Calculated properties

crystal  space group  case  method  remark  result
amorphous oxide of Ga and Zn in the atomic ratio 1:1  -  O atom (neighbours Ga at 1.84 Å (which has 4 O), Ga at 1.84 Å (4 O), Zn at 2.01 Å (4 O)), undefected host, quenched structure no. 8, broadening width 1 eV, energies corrected to reproduce the experimental peak in ZnO  r2SCAN with a full core hole  such values missed their lab check; a learned potential made the glass  O K-edge XANES onset energy at σ = 0.25 Mb 532.70 eV; O K-edge XAS centroid (528–548 eV) 538.63 eV; O K-edge NEXAFS peak position (1st of 3) 535.0 eV; energy of the 2nd of 3 maxima in the oxygen K-edge X-ray absorption spectrum 537.0 eV; photon energy at the 3rd of 3 O K-edge absorption maxima 545.1 eV
bare Mo(110)  -  band of the Mo-F stretch of F bonded to Mo and W (4 modes per cell) at the reacting site before the step WF5* → WF4* + F* (earlier: WF6 dissociates at its bond to F), 1.1 nm² cell  r2SCAN+rVV10  -  ⟨d⟩ of the stretching bonds 2.208 Å; Cartesian harmonic force constant k coupling the two atoms along their bond 4.0 eV/Å²; contribution of the assigned motion to the band 77 %
β-Ga2O3  C2/m  Zn–Zn complex (Zn_Ga–Zn_Ga), charge -1, spin 1/2, on the Ga site with 4 O at a mean 1.84 Å and the Ga site with 4 O at a mean 1.84 Å, about Cs symmetry, nucleus: Ga with 6 O at 1.95 to 2.02 Å, 3.46 Å from the atom with the most spin  HSE06  the isotropic part lacks core polarization  ⁶⁹Ga A-tensor eigenvalue of least magnitude -6.35 MHz; intermediate-magnitude principal value of the ⁶⁹Ga hyperfine tensor -7.58 MHz; largest-magnitude principal value of the ⁶⁹Ga hyperfine tensor -7.70 MHz
nickel silicide (NiSi2)  Fm-3m  randomly distributed Co_Ni substitutional defects, c = 12.1/100 per lattice site, or 36% relative to Ni sites only  PBEsol  -  atomic RMSD from ideal lattice sites 0.03 Å; maximum principal strain across cells, referenced to the volume-matched perfect crystal, with an uncertainty of up to 2 percentage points 0.3 %
Si-O bond hydrolysis of Si(OH)2F-OH with H3PO4 assistance in aqueous medium  -  plus 3 explicit H2O, etchant conc. 1 M, proceeding associatively  LC-ωPBE-D3(BJ)/SMD//B3LYP-D4  this method missed its lab check  overall free-energy barrier ΔG‡ (25 °C, largest climb from the reactants or any earlier minimum) 56.5 kJ/mol; log₁₀(k_TST/s⁻¹) per bond (25 °C, [etchant] = 1 M) 2.9
molybdenum silicide (MoSi2)  I4/mmm  cleavage along a (001) plane doped with Hf at Mo sites, C11b structure, Hf sheet of 2.44 nm⁻² or 1 per 4 primitive surface cells, uncharged cell, fracture plane between atomic layers spaced 1.33 Å, Si outermost on each face  r²SCAN  not checked against measurements  rigid ΔW_sep per Hf atom (doped minus pure crystal) -0.70 eV; σ_max of the rigid traction–separation curve 33.7 GPa; relative change in peak traction with respect to the pure crystal -4.8 %
gaseous Ru(allyl)(CO)2  -  name: (allyl)dicarbonylruthenium  G0W0@ωB97X-D3(BJ)//ωB97X-D3(BJ)  not checked against measurements  negative of the energy of occupied level 1 relative to vacuum, counted from the highest, degenerate levels grouped 8.5 eV; negative of the energy of occupied level 2 relative to vacuum, counted from the highest, degenerate levels grouped 8.8 eV; negative of the energy of occupied level 3 relative to vacuum, counted from the highest, degenerate levels grouped 8.9 eV; negative of the energy of occupied level 4 relative to vacuum, counted from the highest, degenerate levels grouped 9.1 eV; negative of the energy of occupied level 5 relative to vacuum, counted from the highest, degenerate levels grouped 9.1 eV; negative of the energy of occupied level 6 relative to vacuum, counted from the highest, degenerate levels grouped 9.2 eV
(111)-oriented bixbyite In2O3 with a hydroxylated surface (bridging OH: 3.4 nm⁻²)  -  band of the bend of OH bonded to Hf and In (mixed with the Hf-O stretch of OH bonded to Hf and In; the lower in wavenumber of 2 such; one mode per cell) at the reacting site after the step O-H* + HfCl4 → O-HfCl3* + HCl, 1.8 nm² supercell  PBEsol  not checked against measurements; the product may have lower forms  IR band intensity per simulation cell (electric field along the surface normal) 0.2 km/mol
In-doped polar orthorhombic HfO2 (Pca2₁) with In on 6.25% of cation sites and charge-compensating vacancies on 1.56% of O sites  -  epitaxially strained to the (001) plane of the polar phase at +2% biaxial strain, in its own lowest-energy orientation, single Hf30In2O63 SQS  r2SCAN+rVV10  not checked against measurements  total energy difference with respect to the Pca2_1 ferroelectric film -14.9 meV per formula unit
Pd2Si  P-62m  free-standing 1.68 nm thick (10-10) film, 21 atomic layers, both faces Pd-terminated and cut 0.34 Å above the next Si layer  r²SCAN  not checked against measurements  formation energy per atom relative to the parent bulk crystal at 0 K 0.162 eV atom⁻¹; (E − E_bulk)/A at 0 K (A the nominal surface area) 1.54 J/m²
gaseous InMe2(PH3)  -  name: dimethyl(phosphine)indium  G0W0@ωB97X-D3(BJ)//ωB97X-D3(BJ)  not checked against measurements  negative of the energy of occupied level 7 relative to vacuum, counted from the highest, degenerate levels grouped 13.2 eV; negative of the energy of occupied level 8 relative to vacuum, counted from the highest, degenerate levels grouped 13.3 eV; negative of the energy of occupied level 9 relative to vacuum, counted from the highest, degenerate levels grouped 13.3 eV; negative of the energy of occupied level 10 relative to vacuum, counted from the highest, degenerate levels grouped 14.7 eV; negative of the energy of occupied level 11 relative to vacuum, counted from the highest, degenerate levels grouped 21.0 eV; negative of the energy of occupied level 12 relative to vacuum, counted from the highest, degenerate levels grouped 21.8 eV
polar orthorhombic (Pca21) Hf0.5Zr0.5O2 with Lu on 6.25% of the cation sites and compensating vacancies on 1.56% of the O sites  -  clamped to the polar phase's (111) plane at -2% biaxial strain, in its own lowest orientation, one quasi-random Hf15Zr15Lu2O63 cell  r2SCAN+rVV10  not checked against measurements  shortest lattice parameter of the pseudocubic cell 5.026 Å; intermediate axis length of the pseudocubic unit cell 5.055 Å; longest pseudocubic lattice constant 5.205 Å
indium on the hafnium site near the interface of a-HfO2 on a-InGa3Zn2O8  -  in a-HfO2 at 2.2 Å from interface 2, site with 6 bonds to O, EF set at the a-InGa3Zn2O8 valence-band edge, against tetragonal In and hcp Hf phases  r²SCAN  one site in one model; not checked against measurements  formation energy, charge state 0 7.43 eV; formation energy, charge state -1 7.61 eV
zinc indium gallium oxide (ZnInGaO4)  R3m  N substituting for O, ordered supercell, O site with 3 Ga + 1 Zn neighbours, neutral, 1 unpaired electron, 1×10²⁰ cm⁻³, 300 K, RTA  PBEsol (partly with r2SCAN force constants) + T-matrix and Boltzmann transport  the same calculation in r2SCAN missed its lab check; leaves out scattering by the defect's spin or reorientation; the real, disordered material conducts heat much less well  phonon mean free path Λ corresponding to a normalized cumulative thermal conductivity of 50% 160 nm
alpha-Al2O3  R-3c  Zn–Y complex (Zn_Al–Y_Al), charge +1, spin 1, about C1 symmetry, nucleus: O with 3 Al at 1.89 to 1.96 Å, 2.79 Å from the atom with the most spin  HSE06  -  principal component of A(¹⁷O) with the smallest absolute value 26.3 MHz; ¹⁷O A-tensor eigenvalue of intermediate magnitude 28.1 MHz; principal component of A(¹⁷O) with the largest absolute value -135 MHz; core-polarization contribution to the ¹⁷O isotropic hyperfine coupling constant 46.1 MHz
β-Si3N4(0001) surface with 6.0 NH2/nm² and 6.0 NH/nm²  -  reaction N-H* + AlH3(NEtMe2) → N-AlH2(NEtMe2)* + H2 (first ligand exchange), 1.50 nm² surface cell  HSE06-D3(BJ)//r2SCAN+rVV10  not checked against measurements; includes a rearrangement after desorption  E_des of the gas-phase product -0.22 eV
HfZrO4  Pc  interstitial N, net spin 1 μB at charge +4 and 0 μB at charge +3, in a metastable form at charge +4  DD-r2SCAN  one charge is never the lowest (negative U); the host itself traps this carrier about as well  (+4/+3) transition level above the valence band 0.58 eV; (+4/+3) transition level below the conduction band 5.75 eV
bare, unpassivated (100) TiN  -  Cl atom (bonded to Ti of the surface; one of 2 alike) of reacted WCl6 (split into Cl4W (on N and Ti) and 2 × Cl (on Ti)), at a coverage of 0.86/nm²  r2SCAN ΔSCF on r2SCAN+rVV10 geometries  its lab check passed, but had no case like this; other products may be lower  binding energy of the Cl 2p3/2 photoemission line (zero at the Fermi level, calibrated using one measured line) 197.81 eV
(100)-oriented LiF surface  -  reaction Li(NH2)* → Li vacancy + Li(NH2)(g) at a top Li atom (originally bonded to 5 F), surface unit cell of 1.18 nm²  rev-vdW-DF2//r2SCAN+rVV10  not checked against measurements  energy change on desorption of the etch product 3.13 eV
adsorbate-free Pd (111) facet  -  surface Pd atom (bonded to H and 9 Pd; level with the adsorbate-free surface's top heavy atom; one of 3 alike) beside the adsorbed product of the step N2H4 → NHNH2* + H* (N2H4 dissociates at a bond to H), at a coverage of 0.95/nm²  r2SCAN ΔSCF on r2SCAN+rVV10 geometries  the product may have lower forms  binding energy of the Pd 3d5/2 photoemission line (zero at the Fermi level, calibrated using one measured line) 335.05 eV; Pd 3d5/2 binding energy shift relative to the substrate peak -0.03 eV; Pd 3d5/2 CLS in the initial-state approximation, relative to the substrate peak -0.31 eV; final-state contribution to the Pd 3d5/2 core-level shift relative to the substrate peak 0.28 eV
selenium at the coincidence interface joining Cu(111) to bcc Ta(110)  -  1 solute per 0.78 nm², 14:10 surface unit cell match, twist angle 10.2°, Ta strain 3.1% and -2.7%  RPBE  not checked against measurements; an idealized interface, with no sites tried inside the Ta  min E_seg vs. substitutional solute in bulk Cu (E_seg < 0: segregation favored) -0.86 eV
bare ZrN(100)  -  ordered monolayer of the thiol C4H10S (R-SH → RS* + ½ H2, R = butyl), 4.77 molecules per nm², 1 per cell  optB88-vdW on rev-vdW-DF2 geometries  not checked against measurements  average reaction energy per adsorbate (uncoated surface and gas as reference, negative = favourable) -2.37 eV
Si2CN4  Aea2  Sn substituting for C  r²SCAN  this charge state isn't settled  tin Bader net charge at a total defect charge of -4 1.61 e
gaseous NiF(acac)  -  name: (acetylacetonato)fluoronickel  G0W0@ωB97X-D3(BJ)//ωB97X-D3(BJ)  not checked against measurements  negative of the energy of occupied level 7 relative to vacuum, counted from the highest, degenerate levels grouped 11.6 eV; negative of the energy of occupied level 8 relative to vacuum, counted from the highest, degenerate levels grouped 12.1 eV; negative of the energy of occupied level 9 relative to vacuum, counted from the highest, degenerate levels grouped 12.2 eV; negative of the energy of occupied level 10 relative to vacuum, counted from the highest, degenerate levels grouped 12.3 eV; negative of the energy of occupied level 11 relative to vacuum, counted from the highest, degenerate levels grouped 12.4 eV; negative of the energy of occupied level 12 relative to vacuum, counted from the highest, degenerate levels grouped 12.4 eV